Task: estimate the LAK result for NiPd$_{4}$Al$_{5}$ (No. 123).
Answer: D(E) averaged from about 0.2 eV below to about 0.2 eV above E$_{F}$ 0.317 states/eV per atom

Task: estimate the HSE06 result for SrCu$_{5}$ (No. 216).
Answer: D(E) averaged from about 0.2 eV below to about 0.2 eV above E$_{F}$ 0.473 states/eV per atom

Q: What does r2SCAN give for Ge$_{5}$Sn (No. 156)?
A: The D(E) averaged from about 0.2 eV below to about 0.2 eV above E$_{F}$ is 0.033 states/eV per atom.

Task: estimate the WC result for Mn$_{2}$B$_{2}$Si (No. 65) (-0.8% isotropic strain within the (001) plane).
Answer: D(E) averaged from about 0.2 eV below to about 0.2 eV above E$_{F}$ 0.482 states/eV per atom

Task: estimate the SOGGA result for Co$_{2}$Ni$_{2}$GeSi (No. 99).
Answer: D(E) averaged from about 0.2 eV below to about 0.2 eV above E$_{F}$ 1.170 states/eV per atom, spin polarisation near the Fermi level -34.27 % and highest spin moment of any atom 0.310 μB

Task: estimate the r2SCAN result for YAuGe (No. 186).
Answer: D(E) averaged from about 0.2 eV below to about 0.2 eV above E$_{F}$ 0.343 states/eV per atom

Q: What does PBEsol give for AgAl$_{4}$ (No. 166)?
A: The D(E) averaged from about 0.2 eV below to about 0.2 eV above E$_{F}$ is 0.316 states/eV per atom, the free-carrier plasma energy averaged over all directions is 8.776 eV, the free-carrier plasma energy in the ab plane is 8.936 eV, the Drude plasma energy ħω_p along the c axis is 8.447 eV, the directionally averaged resistivity–mean free path product is 8.032 10⁻¹⁶ Ω m² and the in-plane ρ$_{0}$ × λ (⊥ c) is 7.827 10⁻¹⁶ Ω m².

Q: What does rMS-RPBEl give for WHfZrO$_{6}$ (No. 149)?
A: The D(E) averaged from about 0.2 eV below to about 0.2 eV above E$_{F}$ is 0.824 states/eV per atom.

Task: estimate the LDA result for TiMnTe4 (P-3m1) (+2.25% shear strain between [11-20] and [0001]).
Answer: D(E) averaged from about 0.2 eV below to about 0.2 eV above E$_{F}$ 0.625 states/eV per atom, spin polarisation near the Fermi level -32.51 %, highest spin moment of any atom 2.344 μB, strain energy E$_{s}$ 0.970 meV/atom and shearing stress 0.573 GPa

Task: estimate the MS-B86bl result for AuCd$_{5}$ (No. 189).
Answer: D(E) averaged from about 0.2 eV below to about 0.2 eV above E$_{F}$ 0.202 states/eV per atom

Task: estimate the LDA result for MgScCu2 (Fm-3m).
Answer: D(E) averaged from about 0.2 eV below to about 0.2 eV above E$_{F}$ 0.717 states/eV per atom and average Fermi velocity 4.754 10⁵ m/s

Q: What does r2SCAN give for MgAu$_{2}$Sn (No. 123)?
A: The D(E) averaged from about 0.2 eV below to about 0.2 eV above E$_{F}$ is 0.315 states/eV per atom, the free-carrier plasma energy in the ab plane is 8.228 eV, the directionally averaged resistivity–mean free path product is 9.005 10⁻¹⁶ Ω m² and the in-plane ρ$_{0}$ × λ (⊥ c) is 10.19 10⁻¹⁶ Ω m².

Task: estimate the MS1 result for SnSiC (No. 164) (at the lattice parameters of GeSiC).
Answer: D(E) averaged from about 0.2 eV below to about 0.2 eV above E$_{F}$ 0.097 states/eV per atom

Q: What does optB88-vdW give for ZrNb$_{2}$Te$_{6}$ (No. 162)?
A: The D(E) averaged from about 0.2 eV below to about 0.2 eV above E$_{F}$ is 0.675 states/eV per atom.

Task: estimate the LDA result for FeB-type titanium monosilicide (No. 62) (-1% isotropic strain within the (001) plane).
Answer: D(E) averaged from about 0.2 eV below to about 0.2 eV above E$_{F}$ 0.317 states/eV per atom

Task: estimate the r2SCAN+rVV10 result for GaAs (P4/nmm) (remark: doubtful: it relaxed to a cell whose proportions differ from the given one's by over 8%).
Answer: D(E) averaged from about 0.2 eV below to about 0.2 eV above E$_{F}$ 0.204 states/eV per atom and average Fermi velocity 4.412 10⁵ m/s

Q: What does rev-vdW-DF2 give for Ta$_{2}$NiIrPt$_{2}$Zn$_{2}$ (No. 21) (+1.6% equibiaxial strain in (001), other strain components zero)?
A: The D(E) averaged from about 0.2 eV below to about 0.2 eV above E$_{F}$ is 0.644 states/eV per atom.

Q: What does r2SCAN give for A15 V3Si (Pm-3n)?
A: The D(E) averaged from about 0.2 eV below to about 0.2 eV above E$_{F}$ is 1.453 states/eV per atom.

Task: estimate the HSE06 result for NbMoSi$_{2}$ (No. 44).
Answer: D(E) averaged from about 0.2 eV below to about 0.2 eV above E$_{F}$ 0.421 states/eV per atom and average Fermi velocity 4.207 10⁵ m/s

Q: What does HSE03 give for Mg$_{3}$RhCd$_{2}$ (No. 123)?
A: The D(E) averaged from about 0.2 eV below to about 0.2 eV above E$_{F}$ is 0.236 states/eV per atom.

Task: estimate the PBEsol result for CaOsPtSi$_{2}$ (No. 119).
Answer: D(E) averaged from about 0.2 eV below to about 0.2 eV above E$_{F}$ 0.308 states/eV per atom, G$_{Hill}$ 91.25 GPa, E$_{VRH}$ 227.6 GPa, single-crystal elastic constant C11 282.9 GPa, single-crystal elastic constant C12 114.4 GPa and single-crystal elastic constant C13 82.44 GPa

Task: estimate the AM05 result for CoPdAg$_{2}$In (No. 156).
Answer: D(E) averaged from about 0.2 eV below to about 0.2 eV above E$_{F}$ 1.270 states/eV per atom, spin polarisation near the Fermi level -69.77 % and highest spin moment of any atom 1.818 μB

Q: What does HISS give for Ti$_{5}$Pt$_{3}$ (No. 115)?
A: The D(E) averaged from about 0.2 eV below to about 0.2 eV above E$_{F}$ is 0.432 states/eV per atom.

Q: What does rMS-RPBEl give for NaZr$_{2}$BiTe$_{2}$ (No. 166)?
A: The D(E) averaged from about 0.2 eV below to about 0.2 eV above E$_{F}$ is 0.382 states/eV per atom.

Q: What does WC give for YRuIn5 (P4/mmm)?
A: The D(E) averaged from about 0.2 eV below to about 0.2 eV above E$_{F}$ is 0.393 states/eV per atom.

Q: What does HSE06 give for TaNbGe (No. 69)?
A: The D(E) averaged from about 0.2 eV below to about 0.2 eV above E$_{F}$ is 0.479 states/eV per atom.

Q: What does PBEsol give for TaAlB (No. 63) (at the lattice parameters of MoAlB)?
A: The D(E) averaged from about 0.2 eV below to about 0.2 eV above E$_{F}$ is 0.344 states/eV per atom, the free-carrier plasma energy averaged over all directions is 5.154 eV and the directionally averaged resistivity–mean free path product is 11.77 10⁻¹⁶ Ω m².

Task: estimate the PBEsol+SOC result for B2 LuZn (Pm-3m).
Answer: D(E) averaged from about 0.2 eV below to about 0.2 eV above E$_{F}$ 0.825 states/eV per atom and average Fermi velocity 3.945 10⁵ m/s

Q: What does HSE12 give for YZnGa (No. 186) (under an applied pressure of 4 GPa)?
A: The D(E) averaged from about 0.2 eV below to about 0.2 eV above E$_{F}$ is 0.093 states/eV per atom.

Q: What does PBEsol give for CrB-type YGe (-0.8% isotropic strain within the (001) plane)?
A: The D(E) averaged from about 0.2 eV below to about 0.2 eV above E$_{F}$ is 0.503 states/eV per atom, the average Fermi velocity is 4.560 10⁵ m/s, the strain energy E$_{s}$ is 1.658 meV/atom and the mean biaxial stress (tension positive) is -1.516 GPa.

Q: What does HSE06 give for YRuGa5 (P4/mmm)?
A: The D(E) averaged from about 0.2 eV below to about 0.2 eV above E$_{F}$ is 0.260 states/eV per atom, the G$_{Hill}$ is 56.13 GPa, the E$_{VRH}$ is 140.9 GPa, the single-crystal elastic constant C11 is 181.7 GPa, the single-crystal elastic constant C12 is 30.68 GPa and the single-crystal elastic constant C13 is 67.32 GPa.

Q: What does HISS give for Y$_{2}$RuCo$_{3}$ (No. 166) (at the lattice parameters of Sc$_{2}$RuCo$_{3}$)?
A: The D(E) averaged from about 0.2 eV below to about 0.2 eV above E$_{F}$ is 0.415 states/eV per atom, the spin polarisation near the Fermi level is -42.89 % and the highest spin moment of any atom is 1.838 μB.